DFT results

[DFT (r2SCAN)] Nb15CoB16 (space group No. 35): density = 7.48 g/cm^3, decomposition energy (negative if stable) = 55 meV per atom, E_coh = 7.03 eV atom⁻¹, DOS(E_F) = 0.30 per eV per atom
[r²SCAN+rVV10] Bi3AlS6 (space group P21/m): density = 5.54 g/cm^3, decomposition energy (negative if stable) = 66 meV per atom, E_coh = 3.57 eV atom⁻¹
[DFT (r2SCAN)] UFe4Al8 (space group No. 139): density = 5.88 g/cm^3, decomposition energy (negative if stable) = -27 meV per atom, E_coh = 4.38 eV atom⁻¹, DOS(E_F) = 0.53 per eV per atom; vs lab value: density 5.85 g/cm³ (ThMn12 type)
[DFT (r2SCAN)] CsRe(PO4)2 (space group No. 147): density = 4.45 g/cm^3, decomposition energy (negative if stable) = 20 meV per atom, E_coh = 5.31 eV atom⁻¹
[DFT (r2SCAN)] Sc2SiTe (space group No. 166): density = 4.40 g/cm^3, decomposition energy (negative if stable) = 45 meV per atom, E_coh = 4.82 eV atom⁻¹, DOS(E_F) = 0.15 per eV per atom
[r²SCAN+U] Ni5ZrO4(BO3)2 (space group No. 62): density = 5.33 g/cm^3, decomposition energy (negative if stable) = 3 meV per atom
[hybrid DFT (HSE06)] Be15CdGe16P32 (space group No. 81): density = 3.52 g/cm^3, decomposition energy (negative if stable) = 11 meV per atom
[DFT (r2SCAN)] Cu8Nb8O23 (space group Pm), no spin: density = 4.89 g/cm^3, E_coh = 5.87 eV atom⁻¹